## amorphous indium-gallium oxide (1:2 In:Ga), O atom (bonded to 1 In and 2 Ga; 2.97 Å from the defect) at interstitial H (charge -1; as a hydroxyl; nearest metals Ga at 2.4 Å, Ga at 2.5 Å, Ga at 2.8 Å, In at 2.9 Å and In at 3.2 Å)
LAK on r2SCAN geometries results
remark: such values missed their lab check; a learned potential made the glass; metals trap two of the electrons, and in HSE06 such forms are almost never as stable as charge +1; includes a lasting rearrangement of the glass
C_Q (e²qQ/h) of ¹⁷O: 4.31 MHz

## β-Ga2O3 (space group C2/m, monoclinic), Au substitutional on Ga, at the Ga site with 6 O neighbors (average distance 2.00 Å), spin moment 1 μB in the +1 charge state and 0 μB in the 0 charge state
DD-r2SCAN results
remark: the host also self-traps holes; such barriers missed their lab check, and real ones can be far lower
classical barrier for hole capture at charge state 0 (configuration-coordinate diagram): 0.66 eV
Marcus barrier for hole capture in charge state 0: 0.39 eV

## alpha-Al2O3 (space group R-3c, rhombohedral), Cu interstitial, 1 × 10²⁰ cm⁻³ defects in the +2 charge state, 1 unpaired electron each, excluding scattering by free carriers
PBEsol (partly with r2SCAN force constants) + T-matrix and Boltzmann transport results
remark: the same calculation in r2SCAN missed its lab check on dopants that give free carriers; the defect's scattering is probably a little low; leaves out scattering by the defect's spin or reorientation; sensitive to a small gap between the defect's levels
average phonon-defect scattering rate at 2 THz due to force-constant changes only: 4.2 ns⁻¹
average phonon-defect scattering rate at 3 THz due to force-constant changes only: 28 ns⁻¹
average phonon-defect scattering rate at 4 THz due to force-constant changes only: 100 ns⁻¹
average phonon-defect scattering rate at 6 THz due to force-constant changes only: 190 ns⁻¹
average phonon-defect scattering rate at 8 THz due to force-constant changes only: 190 ns⁻¹
average phonon-defect scattering rate at 12 THz due to force-constant changes only: 200 ns⁻¹

## amorphous Nb2O5, reaction Nb-O + H2S → Nb-SH + H-O of one molecule with one Nb-O bond, mean over 2 typical bonds
PBE0-D3(BJ) on r2SCAN+rVV10 geometries results
remark: barely checked against measurements; a learned potential made the glass; probably about 0.2 eV too low, to judge by coupled cluster on molecules; the search is unsure in glasses with a metal; many such bonds gave no path; the molecule may have easier ways to react; at some sites the attacked bond doesn't fully break
transition state energy ETS (referenced to the free gas and pristine glass): 0.85 eV

## one Mo atom on substrate-free monolayer 1H-WS2 with a W-centred vacancy complex that includes all six S neighbours, three from each face
r2SCAN+rVV10 results
remark: not checked against measurements; the empty opening is metastable; assumes that the spin changes freely; leaving the opening costs more
energy barrier for passing through the monolayer from its lowest-energy site: 0.41 eV

## the reaction SiI3OCH3* → SiI2OCH3* + I* on Si-terminated NbSi2(10-12)
RPBE//rev-vdW-DF2 results
remark: further bonds break past the saddle; the reactant is unbound in this method, so this means little
activation energy from the adsorbed reactant: 0.21 eV

## monoclinic HfO2, C substitutional on O next to a Ta substitutional on Hf, charge 0, spin 1/2, on the O site with 4 Hf at a mean 2.20 Å, about C1 symmetry, nucleus: O with 3 Hf at 2.14 to 2.24 Å and 1 Ta at 2.22 Å, 2.53 Å from the atom with the most spin
HSE06 results
remark: this charge is never the stable one
integrated p spin density inside the atomic PAW sphere: 0.047 electrons

## TaSi2 (space group P6222, hexagonal), Re interstitial
PBEsol on r2SCAN geometries results
remark: not checked against measurements
solution energy of Re relative to bulk Re: 4.39 eV

## amorphous In-Zn oxide (In:Zn = 1:5), In atom (bonded to 4 O; to 5 O without the defect; 2.40 Å from the defect) at an O vacancy holding one H (charge +1; as H on metal; the missing O was bonded to 2 In and 2 Zn; nearest metals Zn at 1.9 Å, In at 2.2 Å, In at 2.4 Å, Zn at 2.7 Å and Zn at 3.6 Å)
r²SCAN results
remark: not checked against measurements; a learned potential made the glass; without the cell's charged background, about 0.2 eV higher per unit of positive charge; with the core hole its sign may differ
initial-state In 1s binding energy relative to the average for indium in the defect-free film: 0.53 eV
In 1s binding energy shift in the initial-state approximation, relative to the same atom without the defect: 0.33 eV

## isolated slab with 8 metal-atom layers built from bulk P42/nmc ZrO2 in the (100) orientation, Miller indices refer to a 3.6 × 3.6 × 5.2 Å cell, 2×1 supercell, clean surfaces
r2SCAN+rVV10 results
remark: not checked against measurements; it may have no barrier to the lower form; only metastable; the k-mesh can miss a band edge
higher of the two faces' vacuum levels minus the valence band edge energy: 6.94 eV
ionization potential (IP) at the face with the lower vacuum level: 5.60 eV
electron affinity (EA) at the higher-vacuum-level face: 3.93 eV
electron affinity of the surface with the lower vacuum level: 2.59 eV
calculated bandgap energy (counting any surface states): 3.0 eV

## H scission step BHOC(CF3)(CHC(CF3)(O))* → BOC(CF3)(CHC(CF3)(O))* + H* on the (100) facet of Ir
optB88-vdW//rev-vdW-DF2 results
remark: the same calculation in rev-vdW-DF2 missed its lab check; the saddle is mainly another motion than the bond's breaking
activation energy from the adsorbed reactant: 0.20 eV

## reaction tmeda* → CH3N(CH3)CH2CH2* + N(CH3)2* on Al-terminated Ni2Al3(10-11), tmeda: tetramethylethylenediamine
rev-vdW-DF2 results
length of the breaking C-N bond in the transition state: 2.28 Å
ν‡ (magnitude of the imaginary frequency, fixed slab): 250 cm⁻¹
q_Bader(ads) at the TS: -0.91 e
ZPE correction to Ea,fwd: -0.21 eV

## α-cristobalite SiO2(101) with 4.9 single silanols per nm², band of the O-H stretch of weakly hydrogen-bonded OH bonded to Hf and Si (mixed with the O-H stretch of hydrogen-bonded OH bonded to Si; one mode per cell) at the reacting site after the step O-HfCl3* + Me2NNH2 → O-HfCl2(NHNMe2)* + HCl (earlier: HfCl4 binds at O-H and loses Cl as HCl), 1.6 nm² cell
r2SCAN+rVV10 results
remark: such values missed their lab check in r2SCAN+rVV10; the product may have lower forms
harmonic normal-mode frequency: 3647 cm⁻¹
harmonic vibrational frequency upon H-to-D isotopic substitution: 2657 cm⁻¹

## shorted capacitor of polar (Pca21) Hf0.5Zr0.5O2 (001) on Ti-ended TiN(111) and under Ir(111), 8 cation planes thick, ordered alloy, rock-salt TiN and fcc Ir strained to fit the film, abrupt single-domain model, polarization counted from cubic fluorite, at the top electrode
PBEsol with a finer k-mesh on r2SCAN+rVV10 geometries results
remark: the same calculation in r2SCAN+rVV10 missed its lab check; the top electrode is strained by up to 6.9%; includes any change in the interface's bonding
n-type SBH difference between polarization states (away from minus toward the electrode): -0.81 eV

## amorphous gallium-zinc oxide (2:1 Ga:Zn), H atom (of a hydroxyl; nearest O at 0.977 and 2.31 Å; its O has Ga at 1.89 Å (which has 4 O), Zn at 2.15 Å (4 O), Zn at 2.15 Å (5 O)) at interstitial H (charge +1; as a hydroxyl; nearest metals Ga at 2.3 Å, Zn at 2.6 Å, Zn at 2.6 Å, Ga at 3.1 Å and Zn at 3.1 Å)
r²SCAN results
remark: such values missed their lab check, which had only other elements; a learned potential made the glass
electric quadrupole coupling constant C_Q of the ²H nucleus: 0.264 MHz
ηQ: 0.08

## a-InGaZnO (In:Ga:Zn = 3:2:1), O atom (bonded to 3 In and 1 Zn; 2.90 Å from the defect) at an O vacancy holding one H (charge +1; as H on metal; the missing O was bonded to 2 In, 1 Ga and 1 Zn; nearest metals Ga at 1.9 Å, Zn at 2.1 Å, In at 2.3 Å, In at 2.7 Å and In at 3.2 Å)
r²SCAN results
remark: not checked against measurements; a learned potential made the glass; without the cell's charged background, about 0.2 eV higher per unit of positive charge; with the core hole its sign may differ
initial-state O 1s binding energy relative to the average for oxygen in the defect-free film: 0.63 eV
O 1s binding energy shift in the initial-state approximation, relative to the same atom without the defect: 0.22 eV